Calculated properties

We ran PBEsol ΔSCF on r2SCAN+rVV10 geometries on a surface Ru atom (bonded to 6 Al and 4 Ru, and to Cl of the adsorbate; 0.1 Å above the adsorbate-free surface's top heavy atom; one of 4 alike) beside intact adsorbed Si2Cl6 on bare RuAl(110) (coverage 1.00 per nm²) (remark: its lab check passed, but had no case like this; at best metastable, as a reacted form is lower) and found that its core-level Ru 3d5/2 binding-energy shift (relative to the substrate's own line) is 0.03 eV.